DFT results

r2SCAN meta-GGA run on low-density non-crystalline InGaZnO4 (mass density 5.24 g/cm³), O atom (bonded to 2 Ga and 1 Zn; 3.08 Å from the defect) at an O vacancy holding one H (charge -1; as H on metal; the missing O was bonded to 2 In and 2 Zn; nearest metals In at 1.7 Å, Zn at 1.8 Å, In at 2.1 Å, Zn at 2.3 Å and Ga at 3.4 Å) (remark: not checked against measurements; a learned potential made the glass; it may ionize in a larger cell; metals trap two of the electrons, and in HSE06 such forms are almost never as stable as charge +1; without the cell's charged background, about 0.2 eV higher per unit of positive charge; with the core hole its sign may differ) finished: initial-state ΔBE(O 1s) vs. the O mean in the defect-free film = -0.03 eV, initial-state contribution to the O 1s binding energy shift, referenced to the same atom with no defect present = -0.05 eV
rev-vdW-DF2//r²SCAN+rVV10 run on amorphous SiO2 surface with an OH density of 4.1 nm⁻², reaction O-H* + Ru(acac)2(CO)2 → O-Ru(acac)(CO)2* + Hacac (Ru(acac)2(CO)2 = bis(acetylacetonato)dicarbonylruthenium) at a full inhibitor layer of acetic acid (bound by AcOH + OH* → C2H3O2* + H2O; 3.4 per nm²), 1.45 nm² cell (remark: not checked against measurements; from a constrained structure, not a true saddle; one patch of a glass that a learned potential made; other bonds change too; the slab has a lower form) finished: E_TS − E(separated reactants) = 1.38 eV, shift of the transition-state energy by the inhibitor, inhibited less uninhibited surface, each at its best site = 1.51 eV